{"formula": "zinc-blende SiGe", "sg": "F-43m", "case": "B on Ge's site next to a vacancy of Si, an ordered alloy, charge 0, spin 1/2, about Cs symmetry, nucleus: Ge with 3 Si at 2.39 to 2.40 Å, with the most spin", "xc": "HSE06", "remark": "the isotropic part lacks core polarization", "smallest-magnitude principal value of the ⁷³Ge hyperfine tensor [MHz]": -133, "⁷³Ge hyperfine principal value A_2 (ordered by magnitude) [MHz]": -134, "largest-magnitude principal value of the ⁷³Ge hyperfine tensor [MHz]": -197}
{"formula": "Ge (germanium)", "case": "nitrogen substitutional, at the measured lattice, charge 0, spin 1/2, about C3v symmetry, nucleus: Ge with 4 Ge at 2.45 to 2.46 Å, 8.26 Å from the atom with the most spin, mean of 6 alike", "xc": "HSE06", "remark": "probably depends on the cell's size; sensitive to the k-mesh; rough, as it's sensitive to the k-mesh; the isotropic part lacks core polarization", "smallest-magnitude principal value of the ⁷³Ge hyperfine tensor [MHz]": -7.68, "⁷³Ge hyperfine principal value A_2 (ordered by magnitude) [MHz]": -7.86, "largest-magnitude principal value of the ⁷³Ge hyperfine tensor [MHz]": -8.34}
{"formula": "tetragonal germanium dioxide", "case": "vacancy–vacancy complex (v_Ge–v_O), charge -1, spin 1/2, about Cs symmetry, nucleus: Ge with 6 O at 1.75 to 1.99 Å, 4.3 Å from the atom with the most spin", "xc": "HSE06", "remark": "the isotropic part lacks core polarization", "smallest-magnitude principal value of the ⁷³Ge hyperfine tensor [MHz]": 1.31, "⁷³Ge hyperfine principal value A_2 (ordered by magnitude) [MHz]": 1.31, "largest-magnitude principal value of the ⁷³Ge hyperfine tensor [MHz]": 1.34}